First-principles data

compound & symmetry & case & theory & remark & substitution energy [eV] \\
\hline
ScPd5Te & P4/mmm & substitutional Se impurity at the Te site (Se(Te)), 1 in 4 & DFT-HSE06 & - & 0.4 \\
HfMn2Ga5 & C2/m & Zr substituting for Hf, 1 in 4 & r2SCAN+rVV10 & doubtful: it includes the strain energy of another functional's geometry & -0.5 \\
ZnSiO3 ilmenite & - & substitutional Ni impurity at the Zn site (Ni(Zn)), 1 in 8 & SCAN+rVV10 & doubtful: it includes the strain energy of another functional's geometry & 0.6 \\
BPSe4 & P222 & S substituting for Se (site 1 of 2), 1 in 32 & r2SCAN+D3(BJ)-ATM & doubtful: it includes the strain energy of another functional's geometry & -0.4 \\
In4PAsSb2 & P3m1 & substitutional Bi impurity at the As site (Bi(As)), 1 in 4 & DFT (LDA) & doubtful: it includes the strain energy of another functional's geometry & 0.6 \\
In2PAs & Pmn2_1 & substitutional Zn impurity at the In site (Zn(In)) (next to 4 As), 1 in 16 & PET-OMat-S (machine-learned potential) & - & 0.3 \\
Rb2NaTlF6 & Fm-3m & Pb substituting for Tl, 1 in 4 & DFT-HSE06 & - & -0.1 \\
Ga4Al3AsSb6 & Cm & substitutional Si impurity at the Ga site (Si(Ga)) (site 3 of 4), 1 in 12 & DFT-r2SCAN & doubtful & 1.4 \\
Cd2HgSeTe2 & C2 & As substituting for Te, 1 in 8 & r2SCAN+D3(BJ)-ATM+SOC & doubtful: it includes the strain energy of another functional's geometry & 1.2 \\
In4Ga3Sb7 & R3 & substitutional Se impurity at the Sb site (Se(Sb)) (site 2 of 3), 1 in 14 & BEEF-vdW & doubtful: it includes the strain energy of another functional's geometry & -0.6 \\
V3RuRh4 & Amm2 & Mn substituting for V (site 1 of 3), 1 in 12 & DFT-HSE06 & doubtful: the cells may be in different spin or electronic states, so their differences needn't come from the stated change & -1.6 \\
Na2AgP & Cmcm & Ca substituting for Na, 1 in 16 & DFT-HSE06 & doubtful: it includes the strain energy of another functional's geometry & -0.4 \\